Computed values

r²SCAN run on cubic IrMo6Re (space group Pm-3, cubic) finished: shear modulus G = 124 GPa, modulus of elasticity in tension = 327 GPa
r2SCAN+rVV10 run on Ni2SbTe2 (space group P63/mmc), (0001) surface, no spin finished: vacuum work function = 4.9 eV